Computed values

r2SCAN gives 1T-ZrS₂ a cohesion energy of 5.64 eV atom⁻¹. Experimentally, it has a cohesive energy of 5.98 eV per atom (heats of formation). RPBE predicts that Ba₃Gd₂P₄S₁₆ (Pbcn) has a spin moment per Gd atom of 6.90 Bohr magnetons. PBE predicts that AlB2-type LuB₂ (P6/mmm) has a cell length a of 3.234 Å and a unit-cell parameter c of 3.698 Å. Measurements on it find a = 3.246, c = 3.704 Å (hexagonal). optB86b-vdW predicts that CsBa₂SnS₄Cl (P2₁/c) has a cell length a of 9.985 Å, a b lattice parameter of 8.822 Å, a unit-cell parameter c of 12.495 Å and a lattice angle β of 90.82 degrees. rVV10 predicts that enargite-type Cu₃PS₄ has a ΔEf of -0.30 eV atom⁻¹. r2SCAN+D4 gives the potassium tin sulfide K₂Sn₂S₅ (C2/c) a cell length a of 11.075 Å, a b lattice parameter of 7.744 Å, a unit-cell parameter c of 11.639 Å and a lattice angle β of 108.22 degrees. r2SCANh gives YbTe (Fm-3m) an isotropic shear modulus of 29.8 GPa, an isotropic Young's modulus of 72.0 GPa, a ν (polycrystalline) of 0.209, a C11 of 103 GPa, a C12 of 10.2 GPa and a C13 of 10.2 GPa. PBE0 gives inverse Heusler Fe₂CoSi (F4̄3m) a spin moment per Fe atom of 3.08 Bohr magnetons and a spin moment per Co atom of 1.67 Bohr magnetons.